Simulation summary

[ωB97M-V/SMD//B3LYP-D4] Si–N bond cleavage in water of the SiON model cluster Si(OSiH3)3–NHSiH3 by F⁻ accompanied by NH4⁺, 3 extra explicit H2O, [preassociated etchant] = 1 M, associative mechanism (remark: this method missed its lab check; ωB97M-V's Si-N barriers are far below those from measured etch rates): Gibbs free energy barrier at 25 °C (largest rise from the reactants or any preceding minimum) = 51.0 kJ/mol, lg(k/s⁻¹) per bond from Eyring theory at 25 °C and c(preassociated etchant) = 1 mol/L = 3.9
[r2SCAN-D4/SMD//B3LYP-D4] B-O bond-breaking reaction in wet etching of borosilicate glass (modeled as a B(OH)2-OSi(OH)3 cluster) by aqueous HF, plus 2 explicit H2O, etchant conc. 1 M, proceeding associatively (remark: this method missed its lab check): Gibbs free energy barrier at 25 °C (largest rise from the reactants or any preceding minimum) = 46.9 kJ/mol, log10 of the per-bond transition state theory rate in s⁻¹ at 25 °C in 1 M etchant = 4.6
[PBE0-D3(BJ)/SMD//B3LYP-D4] the aqueous cleavage of the Si-Si bond of SiHF2-SiH3 (a cluster model of silicon) by HF with H3O⁺, 3 further explicit waters, etchant at 1 mol/L, its parts already together, associative path (remark: this method missed its lab check): Gibbs free energy barrier at 25 °C (largest rise from the reactants or any preceding minimum) = 115.4 kJ/mol, lg(k/s⁻¹) per bond from Eyring theory at 25 °C and c(preassociated etchant) = 1 mol/L = -7.4
[PBE0-D3(BJ)/SMD//B3LYP-D4] Ge–Ge bond scission in GeH(GeH3)2-GeH3 (Ge cluster model) by aqueous HF2⁻ in the presence of NH4⁺, direct mechanism with no adduct intermediate, 3 additional explicit waters, preformed etchant complex at 1 mol/L (remark: this method missed its lab check; rough, as its top isn't a saddle; ωB97M-V's barriers for Ge and SiGe are far above those from measured etch rates): Gibbs free energy barrier at 25 °C (largest rise from the reactants or any preceding minimum) = 163.6 kJ/mol, lg(k/s⁻¹) per bond from Eyring theory at 25 °C and c(preassociated etchant) = 1 mol/L = -15.9
[PBE0-D3(BJ)/SMD//B3LYP-D4] OH⁻-mediated Si–O bond scission in the SiO2 model cluster Si(OSiH3)(OH)2-OSiH3 in water, no further explicit waters, etchant at 1 mol/L, associative path (remark: this method missed its lab check; with so few waters the barrier may be far off): Gibbs free energy barrier at 25 °C (largest rise from the reactants or any preceding minimum) = 62.7 kJ/mol, log10 of the per-bond transition state theory rate in s⁻¹ at 25 °C in 1 M etchant = 1.8
[LC-ωPBE-D3(BJ)/SMD//B3LYP-D4] aqueous cleavage of the Si-O bond of Si(OH)3-OAs(OH)2 (a cluster model of arsenic-doped oxide) by OH⁻ with N(CH3)4⁺, 3 additional explicit water molecules, 1 M preassociated etchant, alternative associative pathway, not the lowest path found (remark: this method missed its lab check): Gibbs free energy barrier at 25 °C (largest rise from the reactants or any preceding minimum) = 55.6 kJ/mol
[LC-ωPBE-D3(BJ)/SMD//B3LYP-D4] the aqueous cleavage of the Si-O bond of SiF3-OSi(OH)3 (a cluster model of SiO2) by H3PO4, 6 further explicit waters, etchant at 1 mol/L, an alternative to the lowest path found, associative path (remark: this method missed its lab check): Gibbs free energy barrier at 25 °C (largest rise from the reactants or any preceding minimum) = 46.8 kJ/mol
[r2SCAN-D4/SMD//B3LYP-D4] the aqueous cleavage of the Si-O bond of Si(CH3)(OH)2-OSi(OH)3 (a cluster model of a low-k organosilicate) by H3PO4 with H3O⁺, 3 further explicit waters, etchant at 1 mol/L, its parts already together, an alternative to the lowest path found, associative path (remark: this method missed its lab check): Gibbs free energy barrier at 25 °C (largest rise from the reactants or any preceding minimum) = 79.1 kJ/mol
[LC-ωPBE-D3(BJ)/SMD//B3LYP-D4] the aqueous cleavage of the Si-O bond of Si(OSiH3)(OH)F-OSiH3 (a cluster model of SiO2) by HF2⁻ with NH4⁺, 3 further explicit waters, etchant at 1 mol/L, its parts already together, an alternative to the lowest path found, associative path (remark: this method missed its lab check): Gibbs free energy barrier at 25 °C (largest rise from the reactants or any preceding minimum) = 54.8 kJ/mol
[ωB97M-V/C-PCM//B3LYP-D4] Si-Si bond cleavage in SiH(SiH3)2-SiH3 (a cluster model of silicon) by F⁻ in aqueous solution, A-type (associative) path, +1 explicit H2O, 1 M etchant (remark: this method missed its lab check; with so few waters the barrier may be far off): Gibbs free energy barrier at 25 °C (largest rise from the reactants or any preceding minimum) = 70.1 kJ/mol, log10 of the per-bond transition state theory rate in s⁻¹ at 25 °C in 1 M etchant = 0.5
[PBE0-D3(BJ)/SMD//B3LYP-D4] the aqueous cleavage of the Zn-S bond of Zn(OH)(H2O)2-SH (a cluster model of ZnS) by H3PO4, 3 further explicit waters, etchant at 1 mol/L, a path on which the metal first binds the new group (remark: this method missed its lab check; the metal has fewer neighbors than in many solids, so may react far more easily than its film; the metal may hold too few waters; ωB97M-V's barriers on metals are below measured ones): Gibbs free energy barrier at 25 °C (largest rise from the reactants or any preceding minimum) = 60.4 kJ/mol, log10 of the per-bond transition state theory rate in s⁻¹ at 25 °C in 1 M etchant = 2.2
[LC-ωPBE-D3(BJ)/SMD//B3LYP-D4] Ge(OH)3-OSiH3 + H3O⁺ acid hydrolysis reaction (aqueous, Ge-O cleavage, SiGe oxide cluster model), plus 2 explicit H2O, etchant conc. 1 M, proceeding associatively (remark: this method missed its lab check; probably too high, as the hydronium must stay beside the bond): Gibbs free energy barrier at 25 °C (largest rise from the reactants or any preceding minimum) = 61.6 kJ/mol, log10 of the per-bond transition state theory rate in s⁻¹ at 25 °C in 1 M etchant = 2.0
[r2SCAN-D4/SMD//B3LYP-D4] oxidation of the Ge–Se bond in the GeSe cluster model GeH2(OH)-SeGeH3 by H2O2 in aqueous solution, 3 additional explicit water molecules, 1 M etchant, stepwise oxidation, alternative to the lowest pathway found (remark: this method missed its lab check): Gibbs free energy barrier at 25 °C (largest rise from the reactants or any preceding minimum) = 74.1 kJ/mol
[LC-ωPBE-D3(BJ)/SMD//B3LYP-D4] Ge-Si bond breaking by H2O in the water-solvated GeH2(SiH3)-SiH3 cluster model of SiGe, +4 explicit H2O, pure H2O, direct, no adduct, not the lowest path found (remark: this method missed its lab check; rough, as a constrained structure stands in for a saddle; ωB97M-V's barriers for Ge and SiGe are far above those from measured etch rates): Gibbs free energy barrier at 25 °C (largest rise from the reactants or any preceding minimum) = 211.3 kJ/mol
[ωB97M-V/SMD//B3LYP-D4] aqueous VO(OH)2-OVO(OH)2 + F⁻ reaction (V–O cleavage, V2O5 cluster model), 3 added explicit waters, c(etchant) = 1 mol/L, via initial addition of the new group to the metal (remark: this method missed its lab check; the vibrations don't confirm a saddle; the metal has fewer neighbors than in many solids, so may react far more easily than its film; the metal may hold too few waters; ωB97M-V's barriers on metals are below measured ones; forms with a further bridge, which can be much lower, were left out): Gibbs free energy barrier at 25 °C (largest rise from the reactants or any preceding minimum) = 41.3 kJ/mol, log10 of the per-bond transition state theory rate in s⁻¹ at 25 °C in 1 M etchant = 5.6
[LC-ωPBE-D3(BJ)/SMD//B3LYP-D4] aqueous cleavage of the Si-O bond of SiF-O at a corner of the cube Si8O12, whose other corners bear H (a cluster model of SiO2) by F⁻, plus 3 explicit H2O, etchant conc. 1 M, proceeding associatively (remark: this method missed its lab check): Gibbs free energy barrier at 25 °C (largest rise from the reactants or any preceding minimum) = 78.7 kJ/mol, log10 of the per-bond transition state theory rate in s⁻¹ at 25 °C in 1 M etchant = -1.0